Computed values

At the DFT-r2SCAN level, Ga substituting for In in ZrNi4In (F-43m) (1 in 4) shows a density of states within about 0.4 eV of the Fermi level of 0.793 states/eV per atom.

At the DFT (LDA) level, a monoclinic O7 Sc2 Zr2(010) slab (C2/m) (4.4 Å thick film) (remark: doubtful: it includes the strain energy of another functional's geometry) shows a surface energy of 1.29 J/m².

According to GAM, a tetragonal As1 Cu1 In2 Te2(100) slab (I-4m2) (6.5 Å thick film) (remark: doubtful) has a work function of 4.33 eV.

At the DFT-PBEsol level, a tetragonal B2 La2 N3 Ni2 Y1(100) slab (I4/mmm) (7.3 Å thick film) shows a surface energy of 1.67 J/m².

At the SevenNet-0 (machine-learned potential) level, orthorhombic Ge5 Si7 (Pmm2) shows a formation energy of -0.01 eV per atom.

At the DFT-r2SCAN level, CaPdCuGa (R3m) shows a density of states within about 0.2 eV of the Fermi level of 0.440 states/eV per atom and a mean Fermi velocity of 7.539 10⁵ m/s.

According to DFT-PBEsol, substitutional Ta (Ta(Ti)) (site 1 of 2) in monoclinic Ti (C2/m) (substitution level 1/36) has a substitution energy of 0.24 eV.

At the DFT-HSE06 level, the (11-20) surface of W4C3 (R-3m) (7.5 Å film) shows a calculated band gap of 0.00 eV.

According to DFT-PBEsol, monoclinic Au4 Ba3 Pd4 Pt1 (P2) has a volume of 20.8 Å³ per atom.

At the DFT-PBEsol level, orthorhombic Al5 Ni1 Pd1 Sr1 (Imm2) shows a formation energy of -0.56 eV per atom.

At the PET-OMat-S (machine-learned potential) level, a Re-for-Au substitution (Re(Au)) in L12 AuCu3 (Pm-3m) (substitution level 1/8) shows a substitution energy of 2.16 eV.

At the DFT-r2SCAN level, trigonal C1 N5 Ti2 W4 (P3m1) shows a lattice constant a of 2.879 Å and a lattice constant c of 16.87 Å.

According to DFT-r2SCAN, a tetragonal Al2 Ga1 N3(100) slab (I-4m2) (9.4 Å thick film) has an ionization energy of 5.85 eV.

At the r²SCAN+D3(BJ) level, a Sb-for-Nb substitution (Sb(Nb)) (3-fold site) in trigonal Nb2 S7 Te1 W2 (P3m1) (dopant: Sb, 25%) shows a density of states within about 0.4 eV of the Fermi level of 0.367 states/eV per atom.

According to DFT-PBEsol, a Pb-for-La substitution (Pb(La)) in orthorhombic La2 Ni1 O4 (Cmce) (dopant: Pb, 25%) has a lattice constant a of 5.348 Å, a lattice constant b of 12.61 Å, a lattice constant c of 5.348 Å, a mean distance from the doped site to its 8 nearest neighbours of 2.672 Å and a change in volume per atom of -0.542 %.

At the DFT-PBEsol level, rhombohedral Al4 Mn1 Ni2 (R-3m) shows a density of states within about 0.4 eV of the Fermi level of 0.560 states/eV per atom, a spin polarisation near the Fermi level of -53.72 % and a largest spin moment on one atom of 1.852 μB.

At the HSEsol level, a tetragonal Al1 Ga3 La1(100) slab (I4mm) (11.2 Å thick film) shows a work function of 3.85 eV.

At the DFT-HSE06 level, trigonal Au1 In6 Sr2 (P-3) shows a density of states within about 0.4 eV of the Fermi level of 0.409 states/eV per atom.

According to HSEsol, orthorhombic Ni2 Si2 Yb1 (Fmmm) has a calculated band gap of 0.00 eV.

According to DFT-HSE06, a neutral N vacancy (V(N)) (site 4 of 6) in monoclinic Cd1 K2 N12 (C2/m) (45-atom supercell) has a calculated widest gap near the Fermi level of 2.880 eV, a calculated gap between filled and empty levels of 1.326 eV, a net spin moment of the cell of 1 μB and a largest spin moment on one atom of 0.205 μB.

According to DFT-PBEsol, trigonal C1 Mn6 N2 (P-31m) (remark: without LO-TO splitting) has a highest zone-center phonon of 665 cm⁻¹.

At the HSE03 level, MnFeAu4Pd3 (Cm) shows a density of states within about 0.4 eV of the Fermi level of 0.315 states/eV per atom, a spin polarisation near the Fermi level of -16.11 %, a largest spin moment on one atom of 4.530 μB and an energy of mixing from Mn2Au4Pd3 and Fe2Au4Pd3 in the C2/m structure of 0.277 meV/atom.

According to MACE-MPA-0 (machine-learned potential), a Se-for-O substitution (Se(O)) (site 4 of 4) in rhombohedral Mg1 O4 Ti2 (R3m) (substitution level 1/16) has a substitution energy of 4.96 eV.

According to optB86b-vdW, a Bi-for-Sb substitution (Bi(Sb)) in orthorhombic Ca1 Pt1 Sb1 (Pnma) (substitution level 1/8) (remark: doubtful: it includes the strain energy of another functional's geometry) has a substitution energy of 0.62 eV.

According to DFT-PBEsol, cubic Cu2 Ga1 Zr1 (Fm-3m) has a density of states within about 0.2 eV of the Fermi level of 0.294 states/eV per atom, a mean Fermi velocity of 7.504 10⁵ m/s, a shear modulus (Hill average) of 41.12 GPa, a Young's modulus (Hill average) of 112.7 GPa, an elastic constant C11 of 177.1 GPa and an elastic constant C12 of 127.9 GPa.

At the DFT-r2SCAN level, an orthorhombic C1 K1 N1(001) slab (Pmmn) (15.8 Å thick film) shows an ionization energy of 6.71 eV.

At the DFT-PBEsol level, tetragonal Hf2 Mg2 Ti1 (I4/mmm) shows a density of states within about 0.4 eV of the Fermi level of 0.749 states/eV per atom.

At the PET-OMAD-S (machine-learned potential) level, Zr6ZnBi2 (P-62m) shows a bulk modulus of 98 GPa.

According to DFT-HSE06, a tetragonal Al3 As1 Sb2(100) slab (I-4m2) (10.6 Å thick film) has a calculated band gap of 1.04 eV.

According to HISS, a trigonal Mg2 Pb1 S3(11-20) slab (P-3m1) (7.6 Å thick film) has an electron affinity of 2.97 eV.

According to DFT-PBEsol, a neutral In-on-Al antisite defect (In(Al)) (site 2 of 3) in tetragonal Al4 Au1 Ba2 In3 (P-4m2) (30-site supercell, all Δμ = 0 relative to the elemental phases) has a formation energy of -0.19 eV.

According to DFT-PBEsol, a trigonal Ag3 Au2 La4(11-20) slab (P-3m1) (10.2 Å thick film) has a surface energy of 0.92 J/m².